First-principles data

compound	symmetry	case	method	result
In2Ga3AlSb6	Cm, no. 8	+3.6% shear strain between [010] and [100]	DFT (PBE)	mean nearest-neighbour distance 2.714 Å; minimum first-shell distance around In 2.804 Å; longest In–neighbour distance in the first coordination sphere 2.846 Å
InGaPSb	Pm, no. 6	+1.5% biaxial strain in the (001) plane, other dimensions held	DFT (PBE)	mean nearest-neighbour distance 2.560 Å; minimum first-shell distance around Ga 2.436 Å; longest Ga–neighbour distance in the first coordination sphere 2.736 Å
KHgCl3	Pm-3m, no. 221	on the lattice of KCdCl3	DFT (PBEsol)	mean nearest-neighbour distance 2.792 Å; average distance from the Hg site to its 6 nearest neighbors 2.579 Å
B20 CoSi	P213	+3% shear strain between [001] and [110]	DFT (PBE)	mean nearest-neighbour distance 2.313 Å; minimum first-shell distance around Co 2.290 Å; longest Co–neighbour distance in the first coordination sphere 2.773 Å
Mo3ReS8	Imm2	+1.8% shear strain between [001] and [010]	PBE+D3(BJ)	mean nearest-neighbour distance 2.392 Å; minimum first-shell distance around Mo 2.397 Å; longest Mo–neighbour distance in the first coordination sphere 2.439 Å
Ag3PO3	R3c, no. 161	on the lattice of Ag3AsO3	DFT (PBEsol)	mean nearest-neighbour distance 1.928 Å; average distance from the P site to its 3 nearest neighbors 1.574 Å
Ir3Ni2Ge2Si3	Cmmm, no. 65	on the lattice of Co3Ni2Ge2Si3	PBE+D3(BJ)	mean nearest-neighbour distance 2.360 Å; mean first-shell distance at the Ir site 2.567 Å
HfZrN	Pm, no. 6	+1.5% biaxial strain in the (001) plane, other dimensions held	r2SCAN meta-GGA	mean nearest-neighbour distance 2.262 Å; minimum first-shell distance around Hf 2.241 Å; longest Hf–neighbour distance in the first coordination sphere 2.276 Å